With rev-vdW-DF2//r²SCAN+rVV10, we obtain for the reaction HF(g) → HF(surface, split or whole) on surface-fluorinated bixbyite In2O3(111) (3.4 × 10¹⁴ bridging F/cm²) after HF uptake of 0.6 × 10¹⁴ cm⁻² (surface unit cell of 1.78 nm²) (remark: not checked against measurements) a mean energy change of the reaction on going from zero to this coverage of -1.07 eV.
Calculations on the reaction N(surface) + 3 HF(g) → 3 F(surface) + NH3(g) on (0001) surface of β-Si3N4 at initial F and NH coverages of 6.0 and 6.0 nm⁻², respectively, after substitution of 3 F for each of 4.0 N atoms per nm² (surface unit cell of 1.50 nm²) with rev-vdW-DF2//r²SCAN+rVV10 (remark: not checked against measurements; a rebuilt layer, which a real surface needn't reach) yield a mean energy change of the reaction on going from zero to this coverage of -2.71 eV and a mean energy of reaction for raising the coverage from 2.7 per nm² to this value of -4.05 eV.
Calculations on the reaction HF(g) → F(surface) + 1/2 H2(g) on monolayer MoS2, after adsorbing 5.7 F per nm² (1.40 nm² cell) with HSE06//r²SCAN+rVV10 (remark: not checked against measurements; a rebuilt layer, which a real surface needn't reach) yield a mean energy change of the reaction on going from zero to this coverage of 1.30 eV.
Calculations on the reaction O(surface) + 2 HCl(g) → 2 Cl(surface) + H2O(g) on initially clean anatase TiO2(101) after substitution of 1.7 O atoms per nm², each by 2 Cl (surface unit cell of 1.16 nm²) with rev-vdW-DF2//r²SCAN+rVV10 (remark: not checked against measurements) yield a mean energy change of the reaction on going from zero to this coverage of -0.86 eV and a mean energy of reaction for raising the coverage from 0.9 per nm² to this value of -0.87 eV.
Calculations on the reaction OH(surface) + 1/2 Cl2(g) → Cl(surface) + 1/2 O2(g) + 1/2 H2(g) on Si(100)-(2×1), with one OH and one H on each dimer, and every OH on the same side of the row, after replacing 3.4 OH per nm² by Cl (1.18 nm² cell) with RPBE//r²SCAN+rVV10 (remark: r2SCAN+rVV10 missed its lab check on metals) yield a mean energy change of the reaction on going from zero to this coverage of 1.27 eV.
Calculations on the reaction 1/2 F2(g) → F(surface) on bare buckled-dimer Ge(100), p(2×2) cell, following fluorine adsorption to 3.1 × 10¹⁴ cm⁻² (surface unit cell of 1.28 nm²) with RPBE//r²SCAN+rVV10 (remark: r2SCAN+rVV10 missed its lab check on metals) yield a mean energy change of the reaction on going from zero to this coverage of -3.34 eV and a mean energy of reaction for raising the coverage from 1.6 per nm² to this value of -3.30 eV.
Calculations on the reaction S(g) → S(surface) on S/Ru(0001) with 11.9 S atoms nm⁻² adsorbed on the originally clean surface (surface unit cell of 0.76 nm²) with RPBE//r²SCAN+rVV10 (remark: r2SCAN+rVV10 missed its lab check; a rebuilt layer, which a real surface needn't reach) yield a mean energy change of the reaction on going from zero to this coverage of -4.09 eV.
Calculations on the reaction OH(surface) + 1/2 F2(g) → F(surface) + 1/2 O2(g) + 1/2 H2(g) on hydroxylated wz-ZnO(0001) with a bridging OH density of 5.6 nm⁻², after 3.7 nm⁻² of the OH were replaced by F (surface unit cell of 1.08 nm²) with r²SCAN+rVV10 (remark: not checked against measurements; the polar slab has an unscreened field) yield a mean energy change of the reaction on going from zero to this coverage of -0.76 eV.
With rev-vdW-DF2//r²SCAN+rVV10, we obtain for the reaction HBr(g) → HBr(surface, split or whole) on initially clean, siloxane-terminated α-quartz SiO2(0001) surface after adsorption of 0.7 HBr molecules per nm² (surface unit cell of 1.44 nm²) (remark: not checked against measurements; a rebuilt layer, which a real surface needn't reach) a mean energy change of the reaction on going from zero to this coverage of -0.77 eV.
Calculations on the reaction 1/2 F2(g) → F(surface) on InP(110) surface carrying 8.2 adsorbed fluorine atoms per nm², with no adsorbates beforehand (surface unit cell of 1.47 nm²) with r²SCAN+rVV10 (remark: this method missed its lab check on metals; a rebuilt layer, which a real surface needn't reach) yield a mean energy change of the reaction on going from zero to this coverage of -3.52 eV and a mean energy of reaction for raising the coverage from 5.4 per nm² to this value of -3.45 eV.
Calculations on the reaction HF(g) → HF(surface, split or whole) on OH-terminated amorphous Ta2O5 (restructured, HF uptake of 3.1 molecules nm⁻²) (surface unit cell of 1.27 nm²) with RPBE//r²SCAN+rVV10 (remark: not checked against measurements; one patch of a glass that a learned potential made) yield a mean energy change of the reaction on going from zero to this coverage of -1.03 eV and a mean energy of reaction for raising the coverage from 1.6 per nm² to this value of -1.03 eV.
With HSE06//r²SCAN+rVV10, we obtain for the reaction OH(surface) + 1/2 Cl2(g) → Cl(surface) + 1/2 O2(g) + 1/2 H2(g) on m-ZrO2(-111) with 4.5 bridging OH nm⁻², after Cl substitution of 0.8 OH nm⁻² (surface unit cell of 1.33 nm²) (remark: not checked against measurements) a mean energy change of the reaction on going from zero to this coverage of 0.99 eV.
Calculations on the reaction O(surface) + 2 HF(g) → 2 F(surface) + H2O(g) on F-substituted β-Ga2O3(010) (rearranged, initially clean, 0.7 O replaced per nm², 2 F per replaced O) (surface unit cell of 1.37 nm²) with RPA@PBEsol//r²SCAN+rVV10 (remark: not checked against measurements; a rebuilt layer, which a real surface needn't reach) yield a mean energy change of the reaction on going from zero to this coverage of -2.25 eV.
With RPBE//r²SCAN+rVV10, we obtain for the reaction S(g) → S(surface) on RuAl(110) surface carrying 1.0 adsorbed sulfur atoms per nm², with no adsorbates beforehand (surface unit cell of 1.00 nm²) (remark: r2SCAN+rVV10 missed its lab check; r2SCAN+rVV10's magnetism here may be an artefact) a mean energy change of the reaction on going from zero to this coverage of -4.74 eV.
Calculations on the reaction 1/2 Cl2(g) → Cl(surface) on Cl/Cu(110) with 2.8 Cl atoms nm⁻² adsorbed on the originally clean surface (surface unit cell of 0.72 nm²) with rev-vdW-DF2//r²SCAN+rVV10 (remark: r2SCAN+rVV10 missed its lab check) yield a mean energy change of the reaction on going from zero to this coverage of -2.20 eV and a mean energy of reaction for raising the coverage from 1.4 per nm² to this value of -2.21 eV.
Calculations on the reaction S(g) → S(surface) on S/Ir(111) with 5.2 S atoms nm⁻² adsorbed on the originally clean surface (surface unit cell of 0.76 nm²) with RPBE//r²SCAN+rVV10 (remark: r2SCAN+rVV10 missed its lab check) yield a mean energy change of the reaction on going from zero to this coverage of -4.78 eV.